First-principles data

crystal; space group; system; theory; minimum distance between the two carbon atoms [angstrom]
Sc6Ga2CN7; R-3m, #166; middle pair; r2SCAN; 4.258